DFT results

Task: estimate the DFT-r2SCAN result for the Cuᵢ-N_O associate in baddeleyite-type HfO₂ (charge 0, on the O site with 4 Hf at 2.14 to 2.25 Å, atom: N with 1 Cu at 1.92 Å and 4 Hf at 2.16 to 2.27 Å, part of the defect).
Answer: Bader charge of N (ground state) -1.66 e

Q: What does DFT-HSE06 give for amorphous indium gallium oxide (In:Ga = 1:1 in atomic ratio) with interstitial oxygen (mean over 5 sites with 2 In + 2 Ga around the defect's anion) (remark: a learned potential made the glass; not checked against measurements; it may sooner change its charge at some sites; a lower hop is often missed)?
A: The lowest single-hop barrier (charge -2, the spare oxide ion moves on) is 1.01 eV.

Task: estimate the DFT-HSE06 result for Si on N's site next to Si on N's site in beta-Si3N4 (P63/m) (charge +1, spin 1/2, on the N site with 3 Si at a mean 1.73 Å and the N site with 3 Si at a mean 1.73 Å, about C3 symmetry, nucleus: Si with 4 Si at 2.20 to 2.43 Å, part of the defect, 2.43 Å from the atom with the most spin) (remark: this charge is never the stable one; the isotropic part lacks core polarization).
Answer: principal ²⁹Si hyperfine value (smallest in size) -14.0 MHz, principal ²⁹Si hyperfine value (middle in size) -14.0 MHz and principal ²⁹Si hyperfine value (largest in size) -142 MHz

Task: estimate the DFT-r2SCAN result for vanadium diffusion by exchange with a vacancy in Ti₃SiC₂ (P6₃/mmc) (occupying the Si lattice site, associated with a missing Si atom) (remark: not checked against measurements).
Answer: solute-vacancy binding energy (positive if they attract) -0.03 eV

Q: What does DFT-r2SCAN give for an O atom (bonded to 1 Ga and 2 Zn; 2.85 Å from the defect) at an O vacancy (charge 0; the missing O was bonded to 3 Ga; nearest metals Ga at 1.4 Å, Ga at 1.5 Å, Ga at 2.8 Å, Ga at 3.4 Å and Ga at 3.6 Å) in amorphous Ga-Zn-O with Ga:Zn = 2:1 (remark: such values missed their lab check; a learned potential made the glass; includes a lasting rearrangement of the glass; the sign means little, as η is near 1)?
A: The quadrupole coupling C_Q of ¹⁷O is -3.75 MHz and the field-gradient asymmetry η is 0.98.

Q: What does PBEsol on HSE06 geometries give for Al on C's site next to interstitial C in C (Fd-3m) (charge -2, spin 1/2, about Cs symmetry, nucleus: C with 3 C at 1.32 to 1.44 Å and 1 Al at 2.04 Å, part of the defect, 1.32 Å from the atom with the most spin)?
A: The isotropic ¹³C hyperfine coupling a is -18.9 MHz, the axial ¹³C hyperfine coupling b (A∥ = a + 2b) is -2.31 MHz and the net spin on the atom (in its Voronoi cell) is 0.008 electrons.

Q: What does r2SCAN+rVV10 give for Ti(OiPr)4 adsorbed on bare wurtzite ZnO(10-10) (undissociated, 0.54 molecules/nm²) (remark: not checked against measurements)?
A: The adsorption energy (negative if bound) is -3.71 eV.

Task: estimate the DFT-HSE06 result for Ru_Ge in zinc-blende Ge₀.₅Si₀.₅ (remark: unreliable, as a larger cell changes the relaxation energy greatly).
Answer: relaxation energy (hole capture at charge -1) 0.26 eV

Task: estimate the HSE06 on r2SCAN geometries result for an O atom (bonded to 1 In, 1 Ga and 1 Zn; 2.86 Å from the defect) at an O vacancy holding one H (charge -1; as H on metal; the missing O was bonded to 1 In and 3 Zn; nearest metals Zn at 1.7 Å, Zn at 1.9 Å, Zn at 2.0 Å, In at 2.4 Å and Zn at 3.6 Å) in amorphous 1:1:4 indium-gallium-zinc oxide (remark: such values missed their lab check; a learned potential made the glass; it may ionize in a larger cell; metals trap two of the electrons, and in HSE06 such forms are almost never as stable as charge +1; includes a lasting rearrangement of the glass).
Answer: quadrupole coupling C_Q of ¹⁷O 4.87 MHz

Task: estimate the DFT-HSE06 result for Tiᵢ in diamond-cubic Ge (at the measured lattice, charge +2, spin 1, about C3v symmetry, nucleus: Ge with 4 Ge at 2.44 to 2.45 Å, 6.19 Å from the atom with the most spin, mean of 6 alike).
Answer: net spin on the atom (in its Voronoi cell) 0.003 electrons, net s spin on the atom (in its PAW sphere) 0.001 electrons and net p spin on the atom (in its PAW sphere) 0.001 electrons

Q: What does DFT-PBEsol give for F GB diffusion, Σ13 (510)[001] symmetric tilt boundary in bcc W (remark: the same calculation in r2SCAN missed its lab check)?
A: The activation energy including any defect formation (along [001]) is 0.63 eV, the activation energy including any defect formation (along [1-50]) is 3.43 eV, the activation energy in the easiest direction minus the bulk's is -0.41 eV and the activation energy in the easiest direction minus the bulk's, plus the segregation energy is -3.87 eV.

Q: What does HSE06-D3(BJ)//r2SCAN+rVV10 give for the reaction GaCl(g) + H* → GaHCl* (insertion in a surface bond) at a surface N atom on H-covered GaN(000-1) (H on three top atoms in four, 1.05 nm² cell) (remark: not checked against measurements)?
A: The activation barrier (from the adsorbed state) is 1.95 eV, the transition-state energy (relative to the separated reactants) is 0.27 eV and the reverse barrier is 1.33 eV.

Task: estimate the DFT-r2SCAN result for NaCl-type Al₀.₆₇Sc₀.₃₃N with hafnium substituting for 4.17% of the cations and carbon for 4.17% of the anions (cell and ions relaxed to zero stress, single Al₃₀Sc₁₆Hf₂C₂N₄₆ SQS cell) (remark: the same calculation in HSE06 missed its lab check).
Answer: computed band gap (counting any defect levels) 1.35 eV

Q: What does r2SCAN ΔSCF on r2SCAN+rVV10 geometries give for a surface Ti atom (bonded to 5 Si, and to 2 C of the adsorbate; level with the adsorbate-free surface's top heavy atom) beside intact adsorbed Mo(CO)6 on clean (001) face of TiSi₂ in the C54 structure (surface coverage 0.64 nm⁻²) (remark: its lab check passed, but had no case like this; the thin slab distorts; the surface is metastable, as it has a lower form; at best metastable, as a reacted form is lower)?
A: The core-level Ti 2p3/2 binding-energy shift (relative to the substrate's own line) is 0.71 eV, the initial-state part of the Ti 2p3/2 shift (relative to the substrate's own line) is 0.86 eV and the final-state (screening) part of the Ti 2p3/2 shift (relative to the substrate's own line) is -0.15 eV.

Task: estimate the PBE0-D3(BJ)/SMD//B3LYP-D4 result for the cleavage of the Si–N bond of the silicon nitride cluster model Si(NH₂)₃-NH₂ by H₃PO₄ in aqueous solution (+1 explicit H2O, [etchant] = 1 M, associative route) (remark: this method missed its lab check; the change with temperature is unreliable; ωB97M-V's Si-N barriers are far below those from measured etch rates).
Answer: log10 of the Eyring rate per bond in s⁻¹ (80 °C, 1 mol/L of etchant) 6.7 and log10 of the Eyring rate per bond in s⁻¹ (160 °C, 1 mol/L of etchant) 8.3

Q: What does RPBE give for a single adatom of W on Cu(111) with one quarter of its top-layer sites taken by Pb (remark: the same calculation in r2SCAN+rVV10 missed its lab check on metal adatoms; the adatom is metastable, as it's lower once it enters or rearranges the surface; functionals disagree on its spin; the added element's arrangement is assumed)?
A: The adsorption energy from the free atom (negative if bound) is -3.328 eV.